Computed values

Sr2Cu2In in #71 was studied in DFT-r2SCAN, where its mean Bader atomic volume of strontium equals 21.1 Å³, its mean Bader atomic volume of copper equals 24.5 Å³ and its mean Bader atomic volume of indium equals 36.4 Å³. Within DFT-r2SCAN, Na2Sc2TcO6 in #12 is found to have a mean Bader atomic volume of sodium of 8.4 Å³, a mean Bader atomic volume of scandium of 8.3 Å³, a mean Bader atomic volume of technetium of 11.1 Å³ and a mean Bader atomic volume of oxygen of 15.5 Å³. Within r2SCAN+U, Tl4FeF6 in #128 is found to have a mean Bader atomic volume of thallium of 29.0 Å³, a mean Bader atomic volume of iron of 9.2 Å³ and a mean Bader atomic volume of fluorine of 15.4 Å³. hilgardite-type Eu2B5O9Br was studied in DFT-r2SCAN, where its mean Bader atomic volume of europium equals 19.0 Å³, its mean Bader atomic volume of boron equals 1.3 Å³, its mean Bader atomic volume of oxygen equals 14.1 Å³ and its mean Bader atomic volume of bromine equals 36.3 Å³. Bi2Ge2S5 in P-3m1 was studied in r2SCAN+rVV10, where its mean Bader atomic volume of bismuth equals 21.9 Å³, its mean Bader atomic volume of germanium equals 16.8 Å³ and its mean Bader atomic volume of sulfur equals 26.3 Å³. Within r2SCAN+rVV10, Y6MnAs2 in #189 is found to have a mean Bader atomic volume of yttrium of 20.1 Å³, a mean Bader atomic volume of manganese of 37.6 Å³ and a mean Bader atomic volume of arsenic of 35.6 Å³. Within DFT-r2SCAN, HfRuGe in P-62m is found to have a mean Bader atomic volume of hafnium of 13.3 Å³, a mean Bader atomic volume of ruthenium of 18.5 Å³ and a mean Bader atomic volume of germanium of 16.8 Å³. Ba6CuAg3 in P21/m was studied in DFT-r2SCAN, where its mean Bader atomic volume of barium equals 41.9 Å³, its mean Bader atomic volume of copper equals 38.8 Å³ and its mean Bader atomic volume of silver equals 45.1 Å³. SrIr2P2 in #154 was studied in DFT-r2SCAN, where its mean Bader atomic volume of strontium equals 17.5 Å³, its mean Bader atomic volume of iridium equals 21.4 Å³ and its mean Bader atomic volume of phosphorus equals 16.4 Å³. Within DFT-r2SCAN, WCr2 in #227 is found to have a mean Bader atomic volume of tungsten of 16.9 Å³ and a mean Bader atomic volume of chromium of 10.9 Å³. Hf2TaCo2 in #71 was studied in DFT-r2SCAN, where its mean Bader atomic volume of hafnium equals 14.8 Å³, its mean Bader atomic volume of tantalum equals 18.2 Å³ and its mean Bader atomic volume of cobalt equals 17.2 Å³. Within DFT-r2SCAN, Hf2CuC in #63 is found to have a mean Bader atomic volume of hafnium of 13.8 Å³, a mean Bader atomic volume of copper of 18.5 Å³ and a mean Bader atomic volume of carbon of 13.7 Å³. Within DFT-r2SCAN, YMgZn11 in C2/m is found to have a mean Bader atomic volume of yttrium of 16.6 Å³, a mean Bader atomic volume of magnesium of 5.6 Å³ and a mean Bader atomic volume of zinc of 16.5 Å³. Within r2SCAN+rVV10, C18H20O4 in #2 is found to have a mean Bader atomic volume of carbon of 9.4 Å³, a mean Bader atomic volume of hydrogen of 6.4 Å³ and a mean Bader atomic volume of oxygen of 13.3 Å³. Within DFT-r2SCAN, Hf3Ti2Al4 in #12 is found to have a mean Bader atomic volume of hafnium of 17.8 Å³, a mean Bader atomic volume of titanium of 13.5 Å³ and a mean Bader atomic volume of aluminum of 20.8 Å³. Within DFT-r2SCAN, Ca2Zn in C2/m is found to have a mean Bader atomic volume of calcium of 23.2 Å³ and a mean Bader atomic volume of zinc of 49.0 Å³. Within DFT-r2SCAN, La3Ag4Sn2Ge2 in #71 is found to have a mean Bader atomic volume of lanthanum of 23.4 Å³, a mean Bader atomic volume of silver of 21.7 Å³, a mean Bader atomic volume of tin of 26.0 Å³ and a mean Bader atomic volume of germanium of 25.8 Å³. Within r2SCAN+U+rVV10, K2NiCl5 in #107 is found to have a mean Bader atomic volume of potassium of 21.1 Å³, a mean Bader atomic volume of nickel of 10.7 Å³ and a mean Bader atomic volume of chlorine of 29.8 Å³. Within DFT-r2SCAN, LaYRhZn in #216 is found to have a mean Bader atomic volume of lanthanum of 22.1 Å³, a mean Bader atomic volume of yttrium of 16.7 Å³, a mean Bader atomic volume of rhodium of 29.7 Å³ and a mean Bader atomic volume of zinc of 22.9 Å³. CaIrGe2Si in #107 was studied in DFT-r2SCAN, where its mean Bader atomic volume of calcium equals 13.6 Å³, its mean Bader atomic volume of iridium equals 25.9 Å³, its mean Bader atomic volume of germanium equals 18.4 Å³ and its mean Bader atomic volume of silicon equals 17.5 Å³. Within DFT-r2SCAN, NaBiCr2O8 in I-4m2 is found to have a mean Bader atomic volume of sodium of 8.0 Å³, a mean Bader atomic volume of bismuth of 16.1 Å³, a mean Bader atomic volume of chromium of 7.1 Å³ and a mean Bader atomic volume of oxygen of 15.9 Å³. ZnCrSnF6 in #9 was studied in r2SCAN+U, where its mean Bader atomic volume of zinc equals 9.9 Å³, its mean Bader atomic volume of chromium equals 12.5 Å³, its mean Bader atomic volume of tin equals 22.2 Å³ and its mean Bader atomic volume of fluorine equals 15.5 Å³. Within r2SCAN+U+rVV10, Cs2VCl5F in #107 is found to have a mean Bader atomic volume of cesium of 35.9 Å³, a mean Bader atomic volume of vanadium of 7.9 Å³, a mean Bader atomic volume of chlorine of 30.4 Å³ and a mean Bader atomic volume of fluorine of 17.5 Å³. Li4MnPtO6 in #5 was studied in r2SCAN+U, where its mean Bader atomic volume of lithium equals 2.9 Å³, its mean Bader atomic volume of manganese equals 6.6 Å³, its mean Bader atomic volume of platinum equals 12.2 Å³ and its mean Bader atomic volume of oxygen equals 12.4 Å³. Sr6SnO8 in #225 was studied in DFT-r2SCAN, where its mean Bader atomic volume of strontium equals 17.4 Å³, its mean Bader atomic volume of tin equals 10.6 Å³ and its mean Bader atomic volume of oxygen equals 17.6 Å³. MgAuIn in F-43m was studied in DFT-r2SCAN, where its mean Bader atomic volume of magnesium equals 7.0 Å³, its mean Bader atomic volume of gold equals 35.0 Å³ and its mean Bader atomic volume of indium equals 25.2 Å³. Within DFT-r2SCAN, VMn2Zn in #123 is found to have a mean Bader atomic volume of vanadium of 12.2 Å³, a mean Bader atomic volume of manganese of 14.3 Å³ and a mean Bader atomic volume of zinc of 15.4 Å³. Within DFT-r2SCAN, LaIrIn3 in #62 is found to have a mean Bader atomic volume of lanthanum of 24.7 Å³, a mean Bader atomic volume of iridium of 25.1 Å³ and a mean Bader atomic volume of indium of 23.7 Å³. Within DFT-r2SCAN, Ti5Ga2Si2 in #64 is found to have a mean Bader atomic volume of titanium of 11.3 Å³, a mean Bader atomic volume of gallium of 23.0 Å³ and a mean Bader atomic volume of silicon of 20.5 Å³. KGeH3 in #11 was studied in DFT-r2SCAN, where its mean Bader atomic volume of potassium equals 21.9 Å³, its mean Bader atomic volume of germanium equals 25.4 Å³ and its mean Bader atomic volume of hydrogen equals 12.2 Å³. C16H11F3N2O3 in P-1 was studied in r2SCAN+rVV10, where its mean Bader atomic volume of carbon equals 9.7 Å³, its mean Bader atomic volume of hydrogen equals 6.2 Å³, its mean Bader atomic volume of oxygen equals 15.1 Å³, its mean Bader atomic volume of nitrogen equals 11.0 Å³ and its mean Bader atomic volume of fluorine equals 15.4 Å³. KNa4SbO5 in #12 was studied in DFT-r2SCAN, where its mean Bader atomic volume of potassium equals 21.9 Å³, its mean Bader atomic volume of sodium equals 8.9 Å³, its mean Bader atomic volume of antimony equals 9.9 Å³ and its mean Bader atomic volume of oxygen equals 18.1 Å³.